Calculated properties

With r2SCAN, we obtain for cesium zinc vanadium oxide (CsZnVO<sub>4</sub>) (space group Pna2<sub>1</sub>) a mean atomic volume of 18.3 Å^3/atom.

With r2SCAN, we obtain for L10 iron palladium a mean atomic volume of 13.7 Å^3/atom.